Computed values

* Si(100)-(2×1), with one Cl on each dimer atom, C atom (bonded to 2 H and 2 C; one of 2 alike) of intact adsorbed BuNH2, coverage 0.85 per nm²: HSE06 ΔSCF on r2SCAN+rVV10 geometries core-level C 1s binding energy (from the vacuum level of the adsorbate-free surface, calibrated to one measured line) 290.86 eV
* β-Si3N4(0001) with 6.0 F and 6.0 NH per nm², C atom (in CH3; bonded to 3 H, and to Si of the surface) of reacted AlMe3 (split into C2H6AlF (with F from the slab, with no bond to the surface) and CH3 (on Si)), coverage 0.67 per nm²: r2SCAN ΔSCF on r2SCAN+rVV10 geometries (remark: its lab check passed, but had no case like this; other products may be lower) core-level C 1s binding energy (from the vacuum level of the adsorbate-free surface, calibrated to one measured line) 289.82 eV
* bare MgO(100), C atom (bonded to 3 H and O) of intact adsorbed MeOH, coverage 0.71 per nm²: PBEsol ΔSCF on r2SCAN+rVV10 geometries core-level C 1s binding energy (from the vacuum level of the adsorbate-free surface, calibrated to one measured line) 291.29 eV
* amorphous SiO₂ surface with Si-CH₃ species at an areal density of 4.1 nm⁻², C atom (bonded to 3 H and Al; one of 2 alike) of intact adsorbed AlMe2Cl, coverage 0.69 per nm²: HSE06 ΔSCF on r2SCAN+rVV10 geometries (remark: its lab check passed, but had no case like this; one small patch, and a learned potential made the glass) core-level C 1s binding energy (from the vacuum level of the adsorbate-free surface, calibrated to one measured line) 287.86 eV
* gaseous bis(cyclopentadienyl)dimethylzirconium (ZrCp2Me2), C atom (bonded to 3 H and Zr; one of 2 alike), isolated molecule: PBEsol ΔSCF on r2SCAN+rVV10 geometries (remark: its lab check passed, but lacked some of these elements) core-level C 1s binding energy (from the vacuum level, calibrated to one measured line) 288.52 eV, core-level C 1s binding-energy shift (relative to C bonded to 4 H in gaseous CH4) -2.32 eV
* amorphous Al₂O₃ with 7.2 OH groups/nm², C atom (bonded to H, 2 C and Co; one of 5 alike) of intact adsorbed CoCp(CO)2, coverage 0.90 per nm²: r2SCAN ΔSCF on r2SCAN+rVV10 geometries (remark: its lab check passed, but had no case like this; one small patch, and a learned potential made the glass; the surface is metastable, as it has a lower form) core-level C 1s binding energy (from the vacuum level of the adsorbate-free surface, calibrated to one measured line) 290.80 eV
* clean W(110), C atom (bonded to 3 H and C) of intact adsorbed MeCHO, coverage 0.88 per nm²: r2SCAN ΔSCF on r2SCAN+rVV10 geometries (remark: its lab check passed, but had no case like this) core-level C 1s binding energy (from the Fermi level, calibrated to one measured line) 284.76 eV
* hydroxylated (001) face of monoclinic-phase HfO₂ bearing 7.6 bridging OH groups per square nanometer, C atom (in C8H25HfN4; bonded to 3 H and N; C-N 1.45 Å; one of 6 alike) of reacted Hf(NMe2)4 (turned into C8H25HfN4 (with H from the slab, on Hf and O)), coverage 0.95 per nm²: r2SCAN ΔSCF on r2SCAN+rVV10 geometries (remark: its lab check passed, but had no case like this; other products may be lower) core-level C 1s binding energy (from the vacuum level of the adsorbate-free surface, calibrated to one measured line) 291.04 eV
* bare CoSi2(111), ending in a Si-Co-Si trilayer, C atom (bonded to H, 2 C and Zr; one of 5 alike) of intact adsorbed ZrCp(NMe2)3, coverage 0.91 per nm²: RPBE ΔSCF on r2SCAN+rVV10 geometries (remark: its lab check passed, but had no case like this; the hole is probably overscreened in this small cell; a charge-transfer final state, so the main line may lie higher) core-level C 1s binding energy (from the Fermi level, calibrated to one measured line) 284.99 eV
* clean Mo(110), C atom (bonded to H and 2 C, and to 2 Mo of the surface; one of 2 alike) of intact adsorbed (2,4-dimethylpentadienyl)(ethylcyclopentadienyl)ruthenium, coverage 0.89 per nm²: r2SCAN ΔSCF on r2SCAN+rVV10 geometries (remark: its lab check passed, but had no case like this; partly dissociated, with a bond stretched by over 18%) core-level C 1s binding energy (from the Fermi level, calibrated to one measured line) 284.20 eV
* bare TiN(100), C atom (in C5H2F5O2; bonded to 2 C and O; one of 2 alike) of reacted hexafluoroacetylacetone (enol) (split into C5H2F5O2 (on Ti) and F (on Ti)), coverage 0.86 per nm²: PBEsol ΔSCF on r2SCAN+rVV10 geometries (remark: its lab check passed, but had no case like this; other products may be lower) core-level C 1s binding energy (from the Fermi level, calibrated to one measured line) 286.97 eV
* bare NiAl(110), C atom (bonded to 3 F, and to Al of the surface) of intact adsorbed CF3, coverage 1.08 per nm²: RPBE ΔSCF on r2SCAN+rVV10 geometries (remark: its lab check passed, but had no case like this; at best metastable, as a reacted form is lower) core-level C 1s binding energy (from the Fermi level, calibrated to one measured line) 288.88 eV